Be4SeTe3 (No. 115), pressure: 4 GPa by HSE -> calculated minimum vertical band gap 2.453 eV
LuWO4 (P2/c), +1.6% biaxial strain in the (010) plane by HSE -> density of electronic states g(E) within roughly 0.4 eV on either side of the Fermi level 0.225 states/eV per atom, energy relative to the unstrained structure 5.178 meV atom⁻¹, average in-plane stress (tensile positive) 4.313 GPa
K2ThBr6 (No. 162), ε = +2% along [11-20], all other strain components zero by HSE06+D3(BJ) (remark: without LO-TO splitting) -> highest Γ-point phonon frequency 180 cm⁻¹
Cu2HgSiSTe2Se (No. 8) by PET-OMat-S (machine-learned potential) -> wavenumber of the lowest-lying optical phonon at the Brillouin zone centre (negative if imaginary) 22.93 cm⁻¹
Ag2InScO4 (P-3m1) by GGA-PBEsol (remark: without LO-TO splitting) -> highest Γ-point phonon frequency 659 cm⁻¹
BeZn4SeTe4 (R3m) by GGA-PBEsol -> B0 54 GPa
MnIn2 (No. 123) by GGA-PBEsol -> ΔEf 0.12 eV per atom
Mg3ZnO4 (No. 156), ε_biax = -0.75% in the (0001) plane by LAK -> calculated band-gap energy 2.88 eV
Pb3S2BrCl (No. 8) by HSE -> calculated band-gap energy 2.13 eV
Zr3FeO (Pm-3m), on the lattice of Zr3TiO by AM05+SOC -> total magnetic moment per atom 0.49 μ_B/atom
Be2AsN3 (Cmc21) by evGW0@r²SCAN -> calculated band-gap energy 5.55 eV
LiMgAgTe2 (No. 119) by GGA-PBEsol -> calculated band-gap energy 0.74 eV
ZnCP2 (No. 166) by PBEsol+D3(BJ) -> calculated band-gap energy 0.00 eV
Li3IrO4 (No. 65) by DFT-LDA (remark: not the ground state) -> total magnetic moment per atom 0.17 μ_B/atom
Ba3Sr (No. 225) by r²SCAN -> a 10.01 Å, ρ 3.309 g/cm³, mean NN distance 4.334 Å
Cs3GaF6 (No. 2) by WC -> electron band mass 0.44 m_0
Sc2CuAl (Amm2) by BLYP -> density of electronic states g(E) within roughly 0.2 eV on either side of the Fermi level 0.925 states/eV per atom, ⟨vF⟩ 2.542 10⁵ m/s
RbTlS5 (No. 8) by DFT-LDA (remark: without LO-TO splitting) -> highest Γ-point phonon frequency 472 cm⁻¹
BaAg2Se2 (No. 164) by r²SCAN -> wavenumber of the lowest-lying optical phonon at the Brillouin zone centre (negative if imaginary) 39.56 cm⁻¹
W5Cu (No. 65), cell parameters taken from W5Ag by TPSS -> calculated band-gap energy 0.00 eV
TiVAlN (No. 187) by GGA-PBEsol -> density of electronic states g(E) within roughly 0.2 eV on either side of the Fermi level 0.637 states/eV per atom, isotropic shear modulus μ (Hill approximation) 128.5 GPa, Young's modulus (Voigt–Reuss–Hill average) 310.5 GPa, elastic stiffness constant C11 333.3 GPa, elastic stiffness constant C12 85.22 GPa, elastic stiffness constant C13 105.3 GPa
CrIr3 (No. 221), +3% axial strain in the [111] direction by vdW-DF -> total magnetic moment per atom 0.33 μ_B/atom
BaZnGa2Al (No. 119), -1% axial strain in the [001] direction by HSE03+SOC -> average volume per atom 22.3 Å^3/atom
Ge2SeTe (R3m) by LAK (remark: doubtful: the gap is so narrow that the bands may be inverted) -> electron band mass 0.23 m_0